Simulation summary

compound  case  functional  remark  thermochemical onset at 0 K [eV]
gas-phase dissociative electron attachment e⁻ + SiF3(OtBu) → SiF2(OtBu) + F⁻  -  ωB97M-V//ωB97X-D3(BJ)  not checked against measurements  3.74
reaction Si(SiCl₃)Cl₂(g) + e⁻ → SiCl₂(g) + SiCl₃⁺(g) + 2e⁻  -  PBE0-D3(BJ)//ωB97X-D3(BJ)  not checked against measurements  9.64
gas-phase dissociative ionization e⁻ + InMe2(CH2SiMe3) → InMe(CH2SiMe3)⁺ + CH3 + 2 e⁻  -  r2SCAN-D4//ωB97X-D3(BJ)  not checked against measurements  8.07
gas-phase ion-pair formation e⁻ + PdH(acac) → Pd(acac)⁺ + H⁻ + e⁻  acac: acetylacetonato  PBE0-D3(BJ)//ωB97X-D3(BJ)  not checked against measurements  9.03
gas-phase ion-pair formation e⁻ + ZnMeBr → ZnMe⁺ + Br⁻ + e⁻  -  ωB97M-V//ωB97X-D3(BJ)  not checked against measurements  8.09
polar dissociation of an isolated PtBr₂(CO)₂ molecule to PtBr₂(CO)⁻ and CO⁺ by electron impact  -  PBE0-D3(BJ)//ωB97X-D3(BJ)  not checked against measurements  12.65
gas-phase dissociative ionization e⁻ + Al(iBu)Cl2 → AlCl2 + iBu⁺ (rearranged) + 2 e⁻  -  B2GP-PLYP-D3(BJ)//ωB97X-D3(BJ)  not checked against measurements  9.82
gas-phase dissociative ionization e⁻ + NbO(OMe)2 → NbO(OMe)⁺ + OCH3 + 2 e⁻  -  r2SCAN-D4//ωB97X-D3(BJ)  not checked against measurements  11.65